Calculated properties

| Formula | Space group | Functional | Result |
|---|---|---|---|
| gamma-Ca2SiO4 | Pnma | r2SCAN shifted to the HSE06 gap | onset of direct absorption at 1 per μm 6.50 eV; calculated onset above band gap 0.57 eV; onset of direct absorption at 10 per μm 7.39 eV; direct absorption at 589 nm 0.00 per μm; efficiency of an ideal solar cell 0.5 μm thick by direct absorption 0.0 % |
| Y3Ni7Pd2 | R-3m | DFT-r2SCAN | states at the Fermi level per eV per atom of its element (Y 4d) 0.53; states at the Fermi level per eV per atom of its element (Ni 3d) 0.87; states at the Fermi level per eV per atom of its element (Pd 4d) 0.26 |
| NiCuS2 | I-42d | DFT-r2SCAN | quadrupole coupling size (Ni) 1.72 MHz; highest NQR line (Ni) 0.858 MHz; field gradient Vzz (S) -2.40 ×10²¹ V/m²; field gradient's asymmetry (S) 0.94; quadrupole coupling size (S) 4.02 MHz; highest NQR line (S) 2.29 MHz |
| Ir2ScB2 | I4/mmm | DFT-r2SCAN | absorption of a small sphere in water (400 to 700 nm) 14 μm²/μm³; absorption of a small sphere in water (700 to 1350 nm) 7.8 μm²/μm³ |